{"formula": "Zn₃MgCd₂S₆", "sg": "Pm, No. 6", "xc": "GGA-PBEsol", "volume [Å³ per atom]": 22}
{"formula": "nickel (Ni)", "sg": "Fm-3m, No. 225", "case": "+1.5% uniaxial strain along [111]", "xc": "MACE-MPA-0 (machine-learned potential)", "energy relative to the unstrained cell [meV/atom]": 2.511, "uniaxial stress, positive in tension [GPa]": 4.881}
{"formula": "lanthanum aluminum oxide (LaAlO₃)", "sg": "P3m1, No. 156", "xc": "GGA-PBEsol", "calculated smallest direct gap [eV]": 2.641, "experiment": "LaAlO3 (perovskite, R-3c): band gap = 5.6 eV"}
{"formula": "rock-salt VN", "sg": "Fm-3m", "case": "on the lattice of TiN", "xc": "PBEsol+SOC", "density of states within about 0.2 eV of the Fermi level [states/eV per atom]": 0.950, "mean Fermi velocity [10⁵ m/s]": 3.977, "largest spin moment on one atom [μB]": 0.000}
{"formula": "VTi2NbO8", "sg": "Cmm2", "xc": "r²SCAN", "density of states within about 0.4 eV of the Fermi level [states/eV per atom]": 0.279, "spin polarisation near the Fermi level [%]": 92.00, "largest spin moment on one atom [μB]": 1.694}
{"formula": "Rh₃Hf₂Y₂", "sg": "R-3m, No. 166", "xc": "SevenNet-0 (machine-learned potential)", "shear modulus (Hill average) [GPa]": 17.94, "Young's modulus (Hill average) [GPa]": 50.21, "elastic constant C11 [GPa]": 107.1, "elastic constant C12 [GPa]": 80.78, "elastic constant C13 [GPa]": 71.31, "elastic constant C33 [GPa]": 93.10}
{"formula": "Co₈W", "sg": "I4/mmm, No. 139", "xc": "MACE-MPA-0 (machine-learned potential)", "lowest optical phonon at the zone centre (negative if imaginary) [cm⁻¹]": 120.3}
{"formula": "ZnRu₅Hf₄", "sg": "P4/mmm, No. 123", "xc": "GGA-PBEsol", "volume [Å³ per atom]": 16}